S-substituted polar orthorhombic ZrO$_2$ (Pca2_1) with S on 3.12% of the anion sites, σ = 0, Zr$_{32}$O$_{62}$S$_2$ cell, lowest unconstrained +P → −P path found for 32 f.u.
functional: HSE06 on r2SCAN+rVV10 geometries
remark: not checked against measurements
transition-state energy for polarization switching, relative to the initial polar state: 34.9 meV per formula unit

reaction of In(NH$_2$)$_2$F with NH$_3$ to form In(NH$_2$)$_3$ and HF in the gas phase
functional: collision-limit rate theory on ωB97M-V//ωB97X-D3(BJ)
remark: this method missed its lab check on rates; no saddle was found, and the real rate may be far lower
decadic logarithm of an upper limit on the reaction rate constant in cm³ per molecule per second at 100 °C in the high-pressure limit: -18.5
decadic logarithm of an upper limit on the reaction rate constant in cm³ per molecule per second at 200 °C in the high-pressure limit: -16.5
decadic logarithm of an upper limit on the reaction rate constant in cm³ per molecule per second at 300 °C in the high-pressure limit: -15.2
decadic logarithm of an upper limit on the reaction rate constant in cm³ per molecule per second at 400 °C in the high-pressure limit: -14.3

TiN(111)–orthorhombic Hf$_{0.5}$Zr$_{0.5}$O$_2$–TiN(111) sandwich structure with its oxygen content raised by 5.6 atoms/nm², Ti atom (bonded to 2 N at 2.07 Å, 3 O at 2.07 to 2.29 Å and 1 F at 2.22 Å; bonded to the added F; in the electrode's outer plane that the polarization points towards) at F on N's site (1.0 Å into the electrode from the electrode's outer plane that the polarization points towards) in a stack
functional: PBEsol ΔSCF on r2SCAN geometries
remark: atoms' shifts narrowly missed their lab check; one small model of the interface; the oxide has a head-to-head domain wall
Ti 2p3/2 CEBE (zero at E$_F$, scale calibrated to one measured line): 455.18 eV
Ti 2p XPS peak shift on the binding-energy scale, measured from the mean position inside the defect-free electrode: -0.41 eV
Ti 2p core-level shift in the initial-state approximation, relative to the average for atoms inside the electrode in the absence of the defect: -0.15 eV
total minus initial-state Ti 2p core-level shift, both measured from the mean line inside the electrode in the defect-free model: -0.26 eV

RhAl (space group Pm$\bar{3}$m), zirconium diffusion via vacancies, substitutional on the Rh site, paired with V_Rh
functional: DFT (r2SCAN)
QTAIM charge of Zr in the ground-state configuration: 1.14 e
Zr magnetic moment in the lowest-energy configuration: 0 μB
ΔV$_{rel}$ (ground state): 7.7 Å3
d$_{min}$(Zr-Al) in the lowest-energy configuration: 2.73 Å
d$_{min}$(Zr-Rh) in the lowest-energy configuration: 2.92 Å

formation of [Bi(H$_2$PO$_4$)$_2$(H$_2$O)$_4$]⁺ from [Bi(H$_2$PO$_4$)(H$_2$O)$_7$]²⁺ and H$_2$PO$_4$⁻ with release of 3 H$_2$O in aqueous solution, ligand, in any protonation state: phosphate
functional: ωB97M-V/C-PCM//B3LYP-D4 with no outer waters
remark: the same calculation in ωB97M-V/SMD missed its lab check
log10 of the stability constant at 25 °C: 13.0

clean AlSb(110) surface, reaction Ga(C2H5)3(g) → Ga(C2H5)2* + C2H5* (dissociative adsorption; Ga(C2H5)2 goes to the Sb atom and C2H5 to the Al atom) at two bonded surface atoms (bare Al and bare Sb), 1.61 nm² surface cell
functional: RPBE//r2SCAN+rVV10
remark: not checked against measurements
adsorption energy prior to reaction, negative for binding: 0.24 eV
overall reaction energy, from the separated reactants to the product: -0.46 eV

isolated V atom on F–Si(111) with one F bonded to every outermost Si atom
functional: r2SCAN+rVV10
remark: this method missed its lab check on metal adatoms; an idealized termination
adatom adsorption energy, E$_{ads}$ = E(slab+atom) − E(slab) − E(atom): -2.209 eV

Mn substituting for Si at the coincidence interface of C54 TiSi2(001) with two sheets of graphene, one solute atom per 0.59 nm², matched at 1:4 surface cells, rotated by 0.1°, graphene strained by -2.8% and -3.4%, with a the shortest axis and c the longest
functional: RPBE+D4
remark: the same calculation in r2SCAN missed its lab check; an idealized interface, with no sites tried inside the graphene; the fracture surfaces are metastable
Rice-Wang embrittlement energy per solute atom, signed negative for embrittlers and positive for cohesion enhancers, solute ending up on the TiSi$_2$ fracture surface: 0.38 eV

scandium-doped HfO$_2$ in the polar Pca2_1 phase, Sc on 6.25% of cation sites with compensating V_O on 1.56% of O sites, polar-phase (111) in-plane lattice, ε$_∥$ = +3%, this phase in its lowest-energy epitaxial orientation, single quasirandom Hf$_{30}$Sc$_2$O$_{63}$ supercell
functional: DFT (r2SCAN)
remark: not checked against measurements
energy difference from the polar Pca2_1 film, E − E$_{film}$(Pca2_1): 0.0 meV per formula unit

polar o-ZrO$_2$ co-doped on the cation sublattice with Ge (3.12%) and Ce (3.12%), stress-free, one Zr$_{30}$GeCeO$_{64}$ SQS, homogeneous ferroelectric reversal, oxygen shifting across the cation planes via the Pbcm phase
functional: r2SCAN+rVV10
remark: not checked against measurements
transition-state energy for polarization switching, relative to the initial polar state: 133.5 meV per formula unit
relative energy of the reversed state (initial state = 0, dopants not redistributed): 1.6 meV per formula unit
½ΔP on switching, c-axis component: 72.1 μC/cm²

B4 ZnO, Rh$_{\mathrm{Zn}}$ defect, charge +1, spin 1, about C3v symmetry, nucleus: O with 3 Zn at 2.01 Å and 1 Rh at 2.07 Å, 2.07 Å from the atom with the most spin
functional: hybrid DFT (HSE06)
¹⁷O principal hyperfine coupling constant (smallest in magnitude): -1.73 MHz
oxygen-17 hyperfine interaction tensor eigenvalue with the middle absolute value: -1.73 MHz
largest-magnitude principal value of the ¹⁷O hyperfine tensor: 2.61 MHz
core-polarization contribution to the ¹⁷O isotropic hyperfine coupling constant: -0.51 MHz

gaseous CoCp(CO)(thf), name: carbonyl(cyclopentadienyl)(tetrahydrofuran)cobalt
functional: PBE0-D3(BJ)//ωB97X-D3(BJ)
remark: not checked against measurements; a ground state's spin is unsure
vertical ionization potential: 6.35 eV
adiabatic ionization potential: 5.86 eV
AEA to a weakly bound anionic complex of fragments: 0.72 eV

aqueous [Ni(C2H3O2)3(H2O)3]⁻, octahedral, triplet, ligand bound by 3 carboxyl O; ligand, in any protonation state: acetate
functional: B3LYP-D4/C-PCM with no outer waters
highest vibrational wavenumber in the harmonic approximation: 3804 1/cm

gaseous CHF=CF, name: 1,2-difluorovinyl radical
functional: G0W0@ωB97X-D3(BJ)//ωB97X-D3(BJ)
remark: not checked against measurements
BE of occupied level 13 (levels counted from the highest, degeneracies grouped): 25.9 eV
BE of occupied level 14 (levels counted from the highest, degeneracies grouped): 38.5 eV
BE of occupied level 15 (levels counted from the highest, degeneracies grouped): 39.7 eV

single Al adatom at an A step (with a square microfacet) of Ti(0001)
functional: r2SCAN+rVV10
remark: this method missed its lab check on barriers
E$_a$ for hopping along the step foot: 0.427 eV
downhill hopping barrier across the step, from the upper edge: 1.105 eV
exchange barrier for interlayer transport down the step, measured from the upper-edge site: 0.198 eV

Zn2SnO4 (P4122) with Ga on 6.25% of the Zn sites (1.5×10²¹ cm⁻³), periodic array of neutral dopants, site beside 6 O, at the undoped r2SCAN lattice, site symmetry 2, no spin-orbit coupling
functional: HSE06 on r2SCAN geometries
remark: not checked against measurements; another form is close in energy, and other methods may prefer it
rms electron–defect scattering matrix element of the dopant multiplied by supercell volume Ω, for q = 0.81 Å⁻¹ at 1.69 eV from the conduction band edge: 22 eV Å³

ordered In$_{0.75}$Al$_{0.25}$As (space group P$\bar{4}$3m), Gd$_{\mathrm{Al}}$ defect, ordered alloy
functional: hybrid DFT (HSE06)
only stable charge state q: 0.00 e

bare Al(111), C atom (in C5H5Co; bonded to H, 2 C and Co; one of 5 alike) of the adsorbed product of the step CoCp2 → Co(C5H5)* + C5H5*, coverage 0.91 per nm²
functional: r2SCAN+rVV10
remark: the product may have lower forms
interatomic distance between bonded C and H atoms: 1.08 Å
smallest bonded C–C distance: 1.42 Å
upper end of the C–C bond-length range: 1.43 Å
interatomic distance between bonded C and Co atoms: 2.08 Å
height above the topmost non-hydrogen atom of the adsorbate-free surface: 3.1 Å

ordered Hf$_{0.5}$Zr$_{0.5}$O$_2$ (space group Pc), C$_{\mathrm{O}}$–N$_{\mathrm{O}}$ center, polar orthorhombic phase, Hf and Zr in alternate (001) planes, charge 0, spin 1/2, on the O site with 2 Hf and 2 Zr at a mean 2.19 Å and the O site with 2 Hf and 2 Zr at a mean 2.19 Å, about C1 symmetry, nucleus: Hf with 6 O at 2.02 to 2.26 Å and 1 N at 2.56 Å, 3.6 Å from the atom with the most spin
functional: hybrid DFT (HSE06)
spin-up minus spin-down electron count in the atom's Voronoi cell: 0.022 electrons
integrated s spin density inside the atomic PAW sphere: 0.001 electrons
site-projected net spin of p character (PAW sphere): 0.002 electrons
d-projected spin magnetization within the atom's PAW sphere: 0.014 electrons

O vacancy near the interface of HfO2/SiO2 on Si(001) (model 2), 0.1 Å into the amorphous SiO2 from interface 3, the second interface of SiO2 with HfO2, at a site bonded to 1 Hf + 1 Si, Fermi level at the VBM of Si, against O2 molecules
functional: hybrid DFT (HSE06)
remark: one site in one model; a nearby site is lower; a lower state of another sort isn't counted; includes a wider rearrangement of the stack; not converged with the cell's size; not checked against measurements
E^f (q = +2): 4.44 eV

gaseous TiC17H35NO5 in the saturated vapor over solid Ti2(C8H14NO2)2(OiPr)6 (C8H14NO2 has SMILES COCCN=C(C)C=C(C)[O-]), molecular crystal, space group P-1, 1 formula unit per primitive cell, hypothetical packing copied from the Zr analogue
functional: rev-vdW-DF2
remark: this method missed its lab check on differences between like compounds; melting and decomposition are ignored; this method overstates metal-organics' vapor pressures, on average over tenfold; a very soft mode may overstate the entropy and pressure; this functional's sublimation energies depend on the pseudopotentials
mole fraction at the temperature giving a vapor pressure of 1 Torr: 1

HfB$_2$ (space group P6/mmm), AlB$_2$-type, (0001)[2$\bar{1}$$\bar{1}$0] shear, other stress components relaxed
functional: DFT (r2SCAN)
G (small strain): 273 GPa

O$_2$ on monoclinic ZrO$_2$(001) after fluorination to 7.5 bridging F per square nanometre, molecular adsorption, coverage 0.93 nm⁻²
functional: ωB97M-V//r2SCAN+rVV10
remark: not checked against measurements
adsorption energy (negative if bound): -0.26 eV

all-amorphous HfO$_2$-on-InGaZn$_4$O$_7$ stack, O vacancy (charge +2; 0.6 Å into the amorphous InGaZn4O7 from the interface; nearest its centre are O at 2.0 Å, O at 2.3 Å and Hf at 2.4 Å) in a stack
functional: PBEsol on HSE06 geometries
remark: atoms' shifts narrowly missed their lab check; one small model of the interface; includes a wider rearrangement of the stack
initial-state Ga 2p BE with the defect minus that without it, for one atom 2.9 Å from the defect center: 0.16 eV
initial-state O 1s BE with the defect minus that without it, for one atom 2.9 Å from the defect center: 0.40 eV
initial-state O 1s BE with the defect minus that without it, for one atom 3.0 Å from the defect center: 0.46 eV
defect-induced initial-state O 1s binding-energy shift for one atom 3.1 Å from the defect center (lower-valued of 2 site types at that distance): 0.01 eV
defect-induced initial-state O 1s binding-energy shift for one atom 3.1 Å from the defect center (higher-valued of 2 site types at that distance): 0.53 eV
initial-state Zn 2p BE with the defect minus that without it, for one atom 3.2 Å from the defect center: 0.34 eV

amorphous phase of In-Ga-Zn-O with 1:3:2 cation stoichiometry, Ga atom (bonded to 4 O at 1.80 to 1.89 Å), defect-free quenched configuration #6
functional: LAK on r2SCAN geometries
remark: such values missed their lab check; a learned potential made the glass
⁷¹Ga quadrupole coupling constant (C_Q): -17.0 MHz

β-Si$_3$N$_4$(0001) surface terminated with 6.0 NH$_2$ and 6.0 NH per nm², band of the C-H stretch of CH3 bonded to N (one mode per cell) at the reacting site before the step N-Hf(NH2)(NEtMe)2* + NH3 → N-Hf(NH2)2(NEtMe)* + HNEtMe (earlier: Hf(NEtMe)4 binds at N-H and loses NEtMe as HNEtMe, then NH3 replaces the grafted group's NEtMe with NH2, releasing HNEtMe), cell area 1.5 nm²
functional: DFT-PBEsol
remark: not checked against measurements; rough, from few k-points
in-plane IR intensity per cell (x + y): 24 km/mol

Mo$_3$Al (space group Pm$\bar{3}$n), Ga$_{\mathrm{Al}}$ defect, chemical potentials bounded by the elemental phases or spontaneous vacancy formation, competing compounds not considered
functional: DFT (r2SCAN)
remark: not checked against measurements
dissolution energy of Ga from bulk Ga (Mo-rich): -0.77 eV
dissolution energy of Ga from bulk Ga (Al-rich): 0.26 eV

protonolysis reaction TiBr$_4$ + CH$_3$C(O)OH → Ti(CH$_3$C(O)O)Br$_3$ + HBr in the gas phase
functional: ωB97M-V//ωB97X-D3(BJ)
remark: this method missed its lab check on activation energies
enthalpy barrier at 298 K with respect to the free reactants on the singlet potential energy surface: 6.5 kJ mol⁻¹

decomposition of adsorbed Al(Me-amd)(C$_2$H$_5$) to adsorbed Al(Me-amd) and C$_2$H$_5$ fragments on the Al/Ru termination of RuAl(110), Me-amd: N,N'-dimethylacetamidinate
functional: harmonic transition-state theory on optB88-vdW//rev-vdW-DF2
remark: the same calculation in rev-vdW-DF2 missed its lab check on barriers
log10(k$_f$/s⁻¹) at 200 °C: 10.7
log10(k$_f$/s⁻¹) at 300 °C: 11.2
log10(k$_f$/s⁻¹) at 400 °C: 11.5
log10 of the site-normalized backward rate constant in s⁻¹ at unit coverages, 300 °C: 11.2

INT3 species formed when aqueous H$_2$PO$_4$⁻ cleaves the Si-N bond of the silicon nitride cluster model Si(NH$_2$)$_2$(OH)-N(SiH$_3$)$_2$, 3 further explicit waters, etchant at 1 mol/L, associative path; at this point: adduct
functional: B3LYP-D4/C-PCM
internuclear distance of the scissile Si–N bond to the leaving group: 2.093 Å

α-cristobalite SiO2(101) with 4.9 single silanols per nm², band of the bend of OH bonded to Si (mixed with the Si-O stretch of OH bonded to Si; motion of the slab's own bonds; one mode per cell) at the reacting site before the step O-H* + Hf(MeCp)2Me(OMe) → O-Hf(MeCp)2(OMe)* + CH4, 1.6 nm² cell
functional: r2SCAN+rVV10
remark: not checked against measurements
IR intensity per cell from the dynamic dipole normal to the surface: 2.2 km/mol

SiH$_3$Cl* dissociation to SiH$_2$Cl* and H* on the Ni/Si-terminated NiSi(111) surface at a preadsorbed CO coverage of 8.6 nm⁻², surface cell area 1.16 nm²
functional: harmonic transition-state theory on RPBE//rev-vdW-DF2
remark: the surface itself rearranges
log10 of the reactive sticking probability at 300 °C, assuming no blocking by the layer: -19.4